First-principles data

intermediate in the aqueous cleavage of the Si-H bond of Si(OH)-H on an edge of a ten-atom cage cut from silicon and capped with H, as on a (100) face (a cluster model of silicon) by HF2⁻, 3 further explicit waters, etchant at 1 mol/L, associative path; at this point: adduct
functional: ωB97M-V/SMD//B3LYP-D4
Wiberg bond index of the Si–H bond to the leaving group: 0.90
intrinsic atomic orbital partial charge on the central silicon atom: 0.77 e
q_IAO(leaving H): -0.15 e
Wiberg bond index of the newly formed Si–F bond: 0.38

Zr(NMe2)4 adsorbed on Si(100)-(2×1), with one H on each dimer atom, associative (non-dissociative) adsorption at 0.85 nm⁻²
functional: r2SCAN+rVV10
E_def,surf: 0.01 eV
E(adsorbate in adsorbed geometry) − E(relaxed free adsorbate): 0.02 eV
E_int between the deformed adsorbate and surface: -0.67 eV
nonlocal correlation contribution to the adsorption energy (dispersion): -0.52 eV